First-principles data

| formula | space group | case | theory | local spin population from Voronoi analysis [electrons] |
|---|---|---|---|---|
| diamond cubic Si | Fd-3m, no. 227 | Al_Si-Fe_i, charge +1, spin 2, about Cs symmetry, nucleus: Si with 4 Si at 2.34 to 2.41 Å and 1 Fe at 2.47 Å, 2.47 Å from the atom with the most spin, mean of 2 alike | PBEsol on HSE06 geometries | 0.067 |